{"compound": "clean Ru(0001)", "system": "reaction Ru(EtCp)2 → C14H17Ru* + H* (by C-H scission; Ru(EtCp)2 = bis(ethylcyclopentadienyl)ruthenium) at a full inhibitor layer of butanal (bound by butanal → C4H7O* + ½ H2; 3.8 per nm²), 1.57 nm² supercell", "method": "rev-vdW-DF2//r2SCAN+rVV10", "remark": "not checked against measurements; the inhibitors move aside, over an unknown barrier", "ETS relative to the separated reactants [eV]": 1.01, "energy barrier with respect to the adsorbed state [eV]": 1.71, "inhibitor-induced shift in transition-state energy (inhibited minus uninhibited surface, each at its best site) [eV]": 2.84, "reaction energy to the adsorbed products, relative to the separated reactants [eV]": 0.43}